DFT results

Ni5Pt3 in I-4m2 by EAM (force field) → lowest optical phonon at the zone centre (negative if imaginary) 89.44 cm⁻¹
La2Cu6Ga in P-3m1 by r²SCAN → volume 17.3 Å³ per atom
Sc2S3 in Fddd, +2.4% biaxial strain in the (001) plane by DD-PBE0 → computed band gap 1.98 eV; vs measured: unstrained Sc2S3 (Fddd): band gap = 2.78 eV
La2Ni2In in P4/mbm, +1.2% biaxial strain in the (100) plane by LDA → density of states within about 0.2 eV of the Fermi level 0.668 states/eV per atom, energy relative to the unstrained cell 1.754 meV/atom, mean in-plane stress, positive in tension 1.041 GPa
ordered Mg0.25Hg0.25Zn0.5Se0.5S0.5 in Cm by PBEsol → formation energy -0.73 eV per atom
C15H10Te2 in P-1 by r2SCAN+D3(BJ) → volume 11.7 Å³ per atom
PbHgSe2 in I-42d, on the lattice of CdHgSe2 by r²SCAN → computed smallest direct gap 1.373 eV
LaAu2 in Cmmm by PBEsol → formation energy -0.78 eV per atom
ordered Zr0.5Ti0.5Se1.5Te0.5 in Cm, at 1.5 GPa by HSE06 → density of states within about 0.2 eV of the Fermi level 0.068 states/eV per atom
UNiSb2 in P4/nmm by PBEsol (remark: not the ground state) → computed band gap 0.00 eV
KLiPb2S3 in Cm by r²SCAN → hole mass (harmonic mean over directions) 1.621 m_e, shear modulus (Hill average) 6.13 GPa, Young's modulus (Hill average) 14.74 GPa, Poisson's ratio (Hill average) 0.202, longitudinal speed of sound in a polycrystal 1.931 km/s
C10H10Br4 in P2_1/c, at 4 GPa by MACE-MPA-0+D3(BJ) (machine-learned potential) → lowest optical phonon at the zone centre (negative if imaginary) 37.83 cm⁻¹